At the PBE level, CHf₅N₄ in C2/m, no. 12 (-0.5% uniaxial strain along [010]) shows a density of states within about 0.2 eV of the Fermi level of 0.279 states/eV per atom, an energy relative to the unstrained cell of 0.377 meV/atom and a uniaxial stress, positive in tension of -1.980 GPa. At the r²SCAN level, Zr2MoRu3Si3 in Amm2 shows a lattice constant a of 3.721 Å, a lattice constant b of 10.98 Å, a lattice constant c of 6.697 Å, a density of 8.082 g/cm³, a mean distance to the nearest neighbour of 2.528 Å and a shortest distance from Si to its first shell of neighbours of 2.392 Å. At the HSEsol level, SSeV in P6̄m2, no. 187 (spins ferromagnetic) shows a magnetic moment of 0.33 μB/atom. According to PBEsol, CoO₆Ta₂ in P4₂/mnm, no. 136 (+1.5% uniaxial strain along [100]) has a largest spin moment on one atom of 2.550 μB, an energy relative to the unstrained cell of 0.952 meV/atom and a uniaxial stress, positive in tension of 1.928 GPa. According to vdW-DF, a sheet of MnCdCl4 has an electron affinity of 4.49 eV. At the PBE+U level, Ba₂KO₁₀V₃ in P4/mmm, no. 123 shows a formation energy of -2.63 eV/atom. At the r²SCAN level, Ge3Si3N8 in Pm (+1.6% biaxial strain in the (001) plane) shows a mean in-plane stress, positive in tension of 6.521 GPa. According to LDA, YSc2AlN4 in Cccm has a hole mass (harmonic mean over directions) of 0.335 m_e. At the PBEsol level, CoFe₃Li₄S₈ in R3̄m, no. 166 (remark: doubtful) shows a density of states within about 0.4 eV of the Fermi level of 0.562 states/eV per atom. According to PBEsol, NiS₂Se₂Ti₂ in Cm, no. 8 (-2% uniaxial strain along [100]) has a density of states within about 0.2 eV of the Fermi level of 0.380 states/eV per atom, an energy relative to the unstrained cell of 2.972 meV/atom and a uniaxial stress, positive in tension of -2.807 GPa. According to PBEsol, MoN₂V in P6̄m2, no. 187 (remark: without LO-TO splitting) has a highest zone-center phonon of 640 cm-1. According to HSE06@PBE, Cl₆TeTl₂ in Fm3̄m, no. 225 has a theoretical band gap of 3.03 eV. At the PBE level, Cl₂Sr₂Te in Ibam, no. 72 shows a formation energy of -2.05 eV/atom. At the PBEsol level, AlB2-type B₂Y shows a density of states within about 0.2 eV of the Fermi level of 0.330 states/eV per atom, a mean Fermi velocity of 6.013 10⁵ m/s, a shear modulus (Hill average) of 161.6 GPa, a Young's modulus (Hill average) of 369.8 GPa, an elastic constant C11 of 384.4 GPa and an elastic constant C12 of 46.71 GPa. According to GLLB-SC, AlGaO₃ in R3, no. 146 (+2.25% biaxial strain in the (0001) plane) has an electron effective mass of 0.36 m_e. At the MACE-MPA-0 (machine-learned potential) level, Hf₂O₈PbSi in I4̄m2, no. 119 shows a formation energy of -2.69 eV/atom.